Simulation summary

compound, space group, case, method, result
Pb2Sn2HgSe5, "Cm, No. 8", with the lattice vectors of Pb2Sn2HgS5, r2SCAN meta-GGA, lowest zone-center optical phonon frequency (negative if imaginary) 30.05 cm^-1
Mg2Zn2Se3Te, "C2, No. 5", with the lattice vectors of Cd2Zn2Se3Te, MACE-MPA-0 (machine-learned potential), lowest zone-center optical phonon frequency (negative if imaginary) 68.63 cm^-1
Cd2Hg2ZnS5, "I-4m2, No. 119", -, MACE-MPA-0 (machine-learned potential), lowest zone-center optical phonon frequency (negative if imaginary) 28.32 cm^-1
NiAu2, I4/mmm, -, AM05, lowest zone-center optical phonon frequency (negative if imaginary) 86.93 cm^-1
Co2Ni3Ag, "P4/mmm, No. 123", (001) plane strained biaxially by +1.5%, SevenNet-0 (machine-learned potential), lowest zone-center optical phonon frequency (negative if imaginary) 70.27 cm^-1
potassium lutetium sulfide (KLuS2), "R-3m, No. 166", -, PET-OMAD-S (machine-learned potential), "lowest zone-center optical phonon frequency (negative if imaginary) 92.51 cm^-1; mean phonon thermal conductivity κ_ph at a temperature of 300 K 2.547 W/(m·K); basal-plane (⊥ c) lattice thermal conductivity at T = 300 K 2.672 W/(m·K); κ_L,c(300 K) 2.298 W/(m·K); directionally averaged lattice thermal conductivity at 300 K without isotope scattering 2.554 W/(m·K)"
GaAl2B2N5, "R3m, No. 160", -, DFT (PBEsol), lowest zone-center optical phonon frequency (negative if imaginary) 112.9 cm^-1; average high-frequency dielectric constant 5.054; static refractive index n(0) averaged over directions 2.248; linear birefringence (e-ray index minus o-ray index) -0.014
TiC, P-6m2, -, DFT (PBEsol), lowest zone-center optical phonon frequency (negative if imaginary) 238.8 cm^-1
HfZr2Cu, "P4/mmm, No. 123", "biaxially strained by +1.6% in the (001) plane, cell otherwise fixed", PET-OMat-S (machine-learned potential), lowest zone-center optical phonon frequency (negative if imaginary) 93.13 cm^-1
Ta3W2Ni, "P4/mmm, No. 123", -, SevenNet-l3i5 (machine-learned potential), lowest zone-center optical phonon frequency (negative if imaginary) 67.63 cm^-1
Hg2V2O7, "C2/m, No. 12", -, PET-OMAD-S (machine-learned potential), lowest zone-center optical phonon frequency (negative if imaginary) 43.42 cm^-1
Na2Li2ZrO4, C2/m, -, MACE-MPA-0 (machine-learned potential), lowest zone-center optical phonon frequency (negative if imaginary) 121.3 cm^-1